DFT results

Ca2Rh3Si (P63/mmc)
functional: DFT (r2SCAN)
nearest neighbours (Rh–Si): 2.51 Å
nearest neighbours (Ca–Ca): 2.86 Å

Al₂Sb₄Sr₃ (C2/m, #12)
functional: r2SCAN+rVV10
nearest neighbours (Al–Sb): 2.60 Å
nearest neighbours (Sr–Sb): 3.24 Å

Fe₅TaTi₆ (Immm, #71)
functional: DFT (r2SCAN)
nearest neighbours (Ti–Fe): 2.59 Å
nearest neighbours (Ti–Ta): 2.70 Å

Br₆GeLi₂Zn (P1, #1)
functional: r2SCAN+rVV10
nearest neighbours (Zn–Br): 2.36 Å
nearest neighbours (Li–Br): 2.50 Å
nearest neighbours (Ge–Br): 2.57 Å

La₆P₂Se₃Si (C2/m, #12)
functional: r2SCAN+rVV10
remark: metallic, and in good metals electrons carry most of the heat
bulk over shear modulus: 1.73
longitudinal sound speed: 4.78 km/s
transverse sound speed: 2.73 km/s
mean sound speed: 3.03 km/s
Debye temperature: 296 K
minimum lattice thermal conductivity: 0.61 W/(m K)

C14 Ru₂Y
functional: DFT (r2SCAN)
formation energy: -0.31 eV per atom

SrGaSbO (P63mc)
functional: DFT (r2SCAN)
quadrupole coupling size (Ga): 16.7 MHz
highest NQR line (Ga): 8.36 MHz
field gradient Vzz (Sb): -13.4 ×10²¹ V/m²
field gradient's asymmetry (Sb): 0.00
quadrupole coupling size (Sb): 176 MHz
highest NQR line (Sb): 52.9 MHz

CrRu₄Sc₃ (P4/mmm, #123)
functional: DFT (r2SCAN)
magnetic moment: 0.00 μB per atom